Computed values

1. 4H-carborundum in No. 186, C vacancy adjacent to a H interstitial, 4H polytype, charge +3, C1 but nearly Cs symmetry, atom: the defect's H, with 2 Si as neighbours: r2SCAN meta-GGA bond angle Si-H-Si 121 degrees
2. Mo-site-doped 2H-MoS2 (P63/mmc) with an atomic ratio Nb/(Mo + Nb) of 4.17% (7.7×10²⁰ cm⁻³), bulk layered compound, periodic impurities in the neutral charge state, lattice vectors from r2SCAN+rVV10 before doping, SOC off: TASK on r²SCAN+rVV10 geometries (remark: not checked against measurements) Fermi level below the valence band edge (undoped host with as many holes in jellium) 0.399 eV
3. reaction Co(acac)2(g) + 2 SiH3Cl(g) → CoSi2(s) + 2 CH3CCH(g) + 2 HCHO(g) + 2 CO(g) + 3 H2(g) + 2 HCl(g), acac: acetylacetonate: ωB97M-V with measured sublimation enthalpies and rev-vdW-DF2's formation energy of the solid (remark: this method missed its lab check) reaction enthalpy at 298 K 7.14 eV
4. β-Ga2O3 in C2/m, interstitial Ga, charge +2, spin 1/2, about Cs symmetry, nucleus: O with 3 Ga at 1.80 to 1.92 Å, 5.07 Å from the atom with the most spin, mean of 2 alike: r²SCAN on HSE06 geometries (remark: this charge is never the stable one; in a test radical the isotropic part was over 25% off the all-electron value) isotropic ¹⁷O hyperfine coupling a -5.26 MHz, axial ¹⁷O hyperfine coupling b (A∥ = a + 2b) -0.46 MHz
5. MgO/BeO superlattice (rock salt, (110) orientation), 3 and 1 cation planes in turn, stress-free, space group Pm, pseudocubic axes a ≤ b, single domain at 0 K and fixed strain: r²SCAN+rVV10 with PBEsol's Born charges and ε∞ (remark: not checked against measurements; r2SCAN+rVV10 misses the rise in permittivity seen in real (Be,Mg)O films) lowest principal static permittivity 8.09, middle principal static permittivity 8.59, highest principal static permittivity 10.4
6. Mo(110) (clean surface), surface Mo atom (bonded to 10 Mo, and to Cl and Si of the adsorbate; 0.1 Å above the adsorbate-free surface's top heavy atom; one of 5 alike) beside reacted Si2Cl6 (split into 2 × ClSi (on Mo) and 4 × Cl (on Mo)), surface coverage 0.89 nm⁻²: PBEsol ΔSCF on r²SCAN+rVV10 geometries (remark: its lab check passed, but had no case like this; other products may be lower) core-level Mo 3d5/2 binding energy (from the Fermi level, calibrated to one measured line) 227.85 eV, core-level Mo 3d5/2 binding-energy shift (relative to the substrate's own line) -0.05 eV
7. amorphous Al2O3 on amorphous InGaZn4O7, O atom (bonded to 1 H at 0.97 Å and 2 Al at 1.83 to 1.91 Å; bonded to the added H; 2.6 Å into the amorphous Al2O3 from the interface) at an O vacancy with added 2 H (charge +2; 1.2 Å into the amorphous Al2O3 from the interface) in a stack: PBEsol ΔSCF on HSE06 geometries (remark: atoms' shifts narrowly missed their lab check; one small model of the interface; includes a wider rearrangement of the stack) core-level O 1s binding-energy shift (relative to the same atom without the defect) 2.22 eV, initial-state part of the O 1s shift (relative to the same atom without the defect) 1.67 eV, final-state (screening) part of the O 1s shift (relative to the same atom without the defect) 0.55 eV
8. an adlayer of acac on Si-terminated PtSi(011) (axes b < a < c), 1.58 nm² cell, acac: acetylacetonate: rev-vdW-DF2 work function (3.8 per nm²) 4.67 eV, mean Bader charge per adsorbate (3.8 per nm²) -0.91 e, work function (4.4 per nm²) 4.50 eV, mean Bader charge per adsorbate (4.4 per nm²) -0.85 e
9. gas-phase electron-impact dissociative ionization CF3CHO + e⁻ → F⁺ + CF2CHO + 2e⁻, parent molecule: trifluoroacetaldehyde: r²SCAN-D4//ωB97X-D3(BJ) thermochemical threshold energy at 0 K 22.11 eV
10. elemental silicon, substitutional Al atom adjacent to a substitutional N atom, charge -1, spin 1/2, about Cs symmetry, nucleus: Al with 1 N at 1.95 Å and 3 Si at 2.45 to 2.50 Å, part of the defect, 3.67 Å from the atom with the most spin: PBEsol on HSE06 geometries quadrupole coupling eQVzz/h of ²⁷Al -2.99 MHz, net spin on the atom (in its Voronoi cell) 0.016 electrons
11. amorphous oxide with a metal composition of In:Ga:Zn = 5:1:6, O atom (bonded to 2 In and 1 Zn at 1.94 to 2.08 Å), undefected host, quenched structure no. 3: r²SCAN with semicore states (remark: such values missed their lab check; a learned potential made the glass; the sign means little, as η is near 1) quadrupole coupling C_Q of ¹⁷O 4.15 MHz
12. a-InGaZnO4 (cooling rate 270 K/ps), O atom (neighbours Zn at 1.91 Å (which has 3 O), Zn at 1.93 Å (4 O), Zn at 2.07 Å (4 O), In at 2.24 Å (5 O); 2.7 Å from the defect) at an O vacancy (charge +1; the missing O was bonded to 2 In, 1 Ga and 1 Zn; nearest metals Ga at 1.9 Å, Zn at 2.0 Å, In at 2.2 Å, In at 2.3 Å and Ga at 3.7 Å): r2SCAN meta-GGA (remark: a learned potential made the glass; it may ionize in a larger cell; this form is never the stable one in HSE06) net s spin on the atom (in its PAW sphere) 0.007 electrons, net p spin on the atom (in its PAW sphere) 0.023 electrons
13. orthorhombic PtLi2H2 in No. 71, crystal structure from r²SCAN, cell edges a, b, c in order of increasing length: HSE06 + Boltzmann transport with a constant relaxation time (remark: the same calculation in r2SCAN missed its lab check on Hall coefficients for a constant mean free path; the mean Hall coefficient's sign depends on the scattering that is assumed; so anisotropic that a polycrystal's value can lie far from the mean; numerically unsure, as it hardly conducts in one direction) ordinary weak-field Hall coefficient at 295 K (negative if electron-like) (field along a) 0.020 ×10⁻¹⁰ m³/C, ordinary weak-field Hall coefficient at 295 K (negative if electron-like) (field along b) 6.13 ×10⁻¹⁰ m³/C, ordinary weak-field Hall coefficient at 295 K (negative if electron-like) (field along c) -0.825 ×10⁻¹⁰ m³/C, ordinary weak-field Hall coefficient at 295 K (negative if electron-like) (averaged over directions) 1.77 ×10⁻¹⁰ m³/C
14. cubic ruthenium monoaluminide in No. 221, vacancy-assisted Zn migration, substitutional on the Ru site, paired with V_Ru: r2SCAN meta-GGA Bader charge of Zn (at the transition state) -0.35 e, magnetic moment of Zn (at the transition state) 0.0 μB, relaxation volume (at the transition state) 4.1 Å³, shortest Zn-Al distance (at the transition state) 2.68 Å, shortest Zn-Ru distance (at the transition state) 2.85 Å
15. SiO2 on Si(001) under 1.5% biaxial tension, mean line of the regular Si atoms inside the amorphous SiO2 in a stack: HSE06 ΔSCF (remark: one small model of the interface; includes this model's interface dipole) core-level Si 2p binding energy (from the valence band maximum of Si, calibrated to one measured line) 103.50 eV
16. hexagonal rhodium monoboride, r2SCAN-relaxed structure: HSE06 + Boltzmann transport with a constant mean free path (remark: not checked against measurements) transverse orbital magnetoresistance Δρ/ρ (averaged over three axes, with field times mean free path at 100 T nm) 0.44 %, transverse orbital magnetoresistance Δρ/ρ (averaged over three axes, with field times mean free path at 1000 T nm) 30 %, longitudinal orbital magnetoresistance Δρ/ρ (averaged over three axes, with field times mean free path at 100 T nm) 0.19 %, longitudinal orbital magnetoresistance Δρ/ρ (averaged over three axes, with field times mean free path at 1000 T nm) 12 %
17. Si–C cleavage reaction SiF3–CH3 + F⁻ + NH4⁺ in water (cluster model of low-k OSG), 3 extra explicit H2O, [preassociated etchant] = 1 M, associative mechanism: ωB97M-V/SMD//B3LYP-D4 (remark: this method missed its lab check) Gibbs energy of the reactant complex relative to the separated reactants (25 °C) 21.6 kJ/mol, Gibbs energy of the first transition state relative to the separated reactants (Si-F forms, 25 °C) 26.5 kJ/mol, Gibbs energy of the first intermediate relative to the separated reactants (adduct, 25 °C) -6.5 kJ/mol, Gibbs energy of the second transition state relative to the separated reactants (Si-O forms, 25 °C) 23.0 kJ/mol, Gibbs energy of the second intermediate relative to the separated reactants (adduct, 25 °C) 22.2 kJ/mol, Gibbs energy of the third transition state relative to the separated reactants (Si-C breaks and H transfer, 25 °C) 121.2 kJ/mol
18. α-quartz silicon(IV) oxide, O-site F adjacent to an O vacancy, charge -1, atom: Si with 3 O at 1.68 to 1.75 Å, 1 F at 1.72 Å and 1 Si at 2.37 Å, 1.2 Å from the defect: HSE06 ΔSCF on r²SCAN geometries (remark: such values missed their lab check; the frozen core may make Si's shifts 10 to 20% too large) core-level Si 2p binding-energy shift (relative to the perfect crystal) -1.97 eV
19. F-terminated α-Al2O3(0001) (15.3 F/nm²), ligand transfer F* + Si(CH3)4 → CH3* + SiF(CH3)3, which hands CH3 to a top Al atom (originally bonded to 3 O and 3 F), cell area 1.37 nm²: r²SCAN+rVV10 (remark: a surface atom is also pulled from its site; the product has a lower form) zero-point correction to the reaction energy (from the separated reactants to the separated products) -0.04 eV
20. a-HfO2 with a surface OH coverage of 6.7 per nm², (cyclopentadienyl)tris(dimethylamido)hafnium adsorbed on a full inhibitor layer of aniline (bound by aniline + OH* → C6H6N* + H2O; 4.2 per nm²), less one molecule per cell,, 1.19 nm² supercell, gas pressure 10 Pa: transition-state theory on rev-vdW-DF2//r²SCAN+rVV10 (remark: not checked against measurements; one patch of a glass that a learned potential made; with estimated vibrations) log10 of the equilibrium fractional coverage by the intact molecule, ignoring reactions (250 °C) -9.1
21. zinc blende ZnO with Sc on 4.17% of the cation sites and compensating vacancies on 2.08% of the cation sites, stress-free, one quasi-random Zn45Sc2O48 cell: r²SCAN+rVV10 volume per cation site 23.56 Å³
22. pristine AlN(10-10), C atom (bonded to H, O and 2 C) of intact adsorbed iPrOH, surface coverage 1.08 nm⁻²: HSE06 ΔSCF on r²SCAN+rVV10 geometries (remark: its lab check passed, but had no case like this; at best metastable, as a reacted form is lower) core-level C 1s binding energy (from the vacuum level of the adsorbate-free surface, calibrated to one measured line) 292.41 eV
23. amorphous oxide with a metal composition of In:Ga:Zn = 2:1:1, 18 Zn atoms, undefected host, quenched structure no. 3: r2SCAN meta-GGA (remark: not checked against measurements; a learned potential made the glass) mean initial-state Zn 1s binding-energy shift (of the 15 bonded to 4 O, relative to the mean of all) -0.02 eV
24. the Si vacancy on Si/Y-terminated CrB-type YSi(001), ideal cut: DFT (PBEsol) (remark: not checked against measurements; this ideal face wouldn't be stable in equilibrium) effective formation energy (against the bulk, stoichiometric crystal at 300 °C) 0.96 eV
25. the reaction HCHO* → CH2* + O* on Si-terminated hexagonal MoSi2(10-11): optB88-vdW//rev-vdW-DF2 (remark: the same calculation in rev-vdW-DF2 missed its lab check) activation barrier from the adsorbed reactant 0.89 eV, energy of the transition state relative to the gas-phase reactant -1.01 eV
26. O-deficient site (V_O) with added Cl close to the a-HfO2/a-InGa3Zn2O8 interface, 0.7 Å deep in a-InGa3Zn2O8, measured from interface 1: HSE06 hybrid DFT (remark: one site in one model; includes a wider rearrangement of the stack; not checked against measurements) binding energy (positive if bound) relative to a free Cl atom (charge +1 before and after) 3.53 eV
27. tetragonal tantalum trialuminide in No. 139, interstitial Ta, D0₂₂ phase: LAK + defect scattering theory (remark: not checked against measurements; only the initial slope, as a whole at.% may add far less; may not be converged with the cell's size; a host atom left its site as it relaxed; spin-orbit coupling would change it) residual resistivity in the dilute limit (averaged over directions) 155 μΩ cm per at.%
28. gaseous Ti(SH)2⁻, doublet, anion of: bis(sulfanyl)titanium: PBE0-D3(BJ)//ωB97X-D3(BJ) (remark: a ground state's spin is unsure) electronic energy of the quartet relative to the doublet -0.05 eV
29. gas-phase reaction PdCp2 → PdCp + Cp: PBE0-D3(BJ) (remark: a ground state's spin is unsure) Pd-C distance to the leaving ligand in the reactant 2.363 Å, total Wiberg-Mayer bond order to the leaving ligand 0.91, Bader charge on the leaving ligand in the reactant -0.25 e, electronic dissociation energy to unrelaxed fragments 289 kJ/mol
30. C adatom layer on CoSi(100) terminated by both Co and Si atoms, A = 1.17 nm²: RPBE//rev-vdW-DF2 (remark: not checked against measurements; the surface itself rearranges; may be far too high, as forms that rebuild the surface were set aside) mean formation energy per adsorbate (10.2 per nm², against CH4(g) and H2(g)) 3.03 eV
31. bare W(110), C atom (bonded to H and 2 C, and to W of the surface) of intact adsorbed acetylacetone (enol), coverage 0.88 per nm²: RPBE ΔSCF on r²SCAN+rVV10 geometries (remark: its lab check passed, but had no case like this) core-level C 1s binding energy (from the Fermi level, calibrated to one measured line) 284.11 eV
32. the reaction cyclo[CH(SiH)CHCHCHCH]* → (Cp)* + SiH* on Si-terminated C49-TiSi2(021) (axes a < c < b): optB88-vdW//rev-vdW-DF2 (remark: the same calculation in rev-vdW-DF2 missed its lab check) activation barrier from the adsorbed reactant 0.58 eV